Calculated properties

r²SCAN run on YRh2GaSi in P4/nmm finished: wavenumber of the lowest-lying optical phonon at the Brillouin zone centre (negative if imaginary) = 72.02 cm⁻¹